orthorhombic AuSrSi (Pmma) / PET-OMAD-S (machine-learned potential) (remark: without LO-TO splitting) / top zone-centre optical mode: 411 cm^-1
FeIn2Si (P63/mmc) / PET-OMat-S (machine-learned potential) (remark: doubtful: it relaxed to a cell whose proportions differ from the given one's by over 8%; without LO-TO splitting) / top zone-centre optical mode: 314 cm^-1
tetragonal Al$_2$Ta$_2$Ti (P4/mbm) / MACE-MPA-0 (machine-learned potential) (remark: without LO-TO splitting) / top zone-centre optical mode: 422 cm^-1
rhombohedral InYS$_2$ (R$\bar{3}$m) / r2SCAN (remark: without LO-TO splitting) / top zone-centre optical mode: 266 cm^-1